DFT results

Calculations on monoclinic Ag1 P3 Se6 in C2, #5 with r²SCAN+SOC yield an energy separation of the spin-split valence bands of 12 meV, a VB spin-splitting coefficient α of 0.22 eV Å and a spin-splitting energy ΔE (CB) of 50 meV. With DFT (r2SCAN), we obtain for tetragonal Ir3 Mg1 Si4 Y2 in P4̄m2, #115 a resistivity–mean free path product along the worst axis of 35.0 ×10⁻¹⁶ Ω m². With r²SCAN+rVV10, we obtain for triclinic C₁₀H₁₂Br₂O₂ in P1̄, #2 a ΔHf of -0.2 eV atom⁻¹. Calculations on CsTm2Cu3Se5 in Cmcm with DFT (r2SCAN) yield a hole effective mass along the a axis of 0.71 m₀, a m*h,∥c of 1.1 m₀ and a hole effective mass along the b axis of 2.2 m₀. With DFT (r2SCAN), we obtain for monoclinic Mg2 Ni3 Sb3 Ta1 in Cc, #9 a V/N of 18 Å³/atom. Calculations on tetragonal K2 Mg5 Pb3 in I4/mmm, #139 with DFT (r2SCAN) yield a zz component of the K electric-field-gradient tensor in its principal axis system of 0.24 ×10²¹ V/m², a K quadrupolar asymmetry parameter ηQ of 0.00, a modulus of the potassium nuclear quadrupole coupling e²Qq/h of 0.345 MHz and a highest-frequency K NQR line of 0.172 MHz. Calculations on tetragonal Cu1 O6 Rh1 Sr2 in I4/m, #87 with DFT (r2SCAN) yield a N(EF) of 0.21 per eV per atom. With DFT (r2SCAN), we obtain for tetragonal Fe3 Nb1 Ti2 in P4/mmm, #123 a zz component of the Ti electric-field-gradient tensor in its principal axis system of -0.16 ×10²¹ V/m², a Ti quadrupolar asymmetry parameter ηQ of 0.00, a modulus of the titanium nuclear quadrupole coupling e²Qq/h of 0.971 MHz, a highest-frequency Ti NQR line of 0.208 MHz, a zz component of the Nb electric-field-gradient tensor in its principal axis system of 0.56 ×10²¹ V/m² and a Nb quadrupolar asymmetry parameter ηQ of 0.00. With r²SCAN+rVV10, we obtain for rhombohedral Cl6 Cs4 Sn1 in R3̄c, #167 a V/N of 37 Å³/atom. Calculations on tetragonal Ag1 Sn5 Sr2 in I4mm, #107 with DFT (r2SCAN) yield a nearest-neighbour Ag–Sn distance of 2.84 Å, a shortest Sn–Sn bond length of 3.06 Å and a nearest-neighbour Sr–Sn distance of 3.39 Å. With DFT (r2SCAN), we obtain for tetragonal Nb1 Pd9 Zn2 in P4/mmm, #123 (remark: metallic, and in good metals electrons carry most of the heat) a Pugh ratio (K/G) of 3.01, a longitudinal acoustic velocity of 4.83 km/s, a transverse speed of sound of 2.32 km/s, an average acoustic velocity of 2.61 km/s, a TD of 316 K and a theoretical minimum κL of 0.87 W m⁻¹ K⁻¹. Calculations on monoclinic Li3 Se6 Sr2 U1 in C2/m, #12 with r²SCAN+rVV10 yield a nearest-neighbour Li–Se distance of 2.64 Å, a nearest-neighbour U–Se distance of 2.76 Å and a nearest-neighbour Sr–Se distance of 3.05 Å. With r²SCAN+U+rVV10, we obtain for trigonal Br9 Cu2 K3 Ni1 in P3̄m1, #164 a ΔHf of -1.0 eV atom⁻¹. With r²SCAN+rVV10 shifted to the HSE06 gap, we obtain for Zn2Sn2SbP3 in C2 a refractive index at 589 nm at 56° to the c axis of 3.99, a n (E ∥ b, λ = 589 nm) of 4.27 and an index of refraction at 589 nm along a principal axis tilted 29° from a of 4.50. Calculations on monoclinic Cl1 Cs6 F2 H3 in C2/m, #12 with r²SCAN+rVV10 shifted to the HSE06 gap yield an E_onset (direct absorption, α = 1/μm) of 4.44 eV, a calculated absorption onset relative to the band gap of 0.21 eV, an E_onset (direct absorption, α = 10/μm) of 4.62 eV, a linear absorption coefficient (direct transitions, 589 nm) of 0.00 per μm and an ideal PCE at 0.5 μm absorber thickness (direct transitions only) of 0.0 %. Calculations on CsRu(SO4)2 in R-3 with DFT (r2SCAN) yield a zz component of the Cs electric-field-gradient tensor in its principal axis system of 4.57 ×10²¹ V/m², a Cs quadrupolar asymmetry parameter ηQ of 0.00, a modulus of the cesium nuclear quadrupole coupling e²Qq/h of 0.379 MHz, a highest-frequency Cs NQR line of 0.081 MHz, a zz component of the Ru electric-field-gradient tensor in its principal axis system of 17.6 ×10²¹ V/m² and a Ru quadrupolar asymmetry parameter ηQ of 0.00.